First-principles data

## C20H12CuN2O4 [C2/c]
r2SCAN+rVV10 results
calculated Eg: 1.72 eV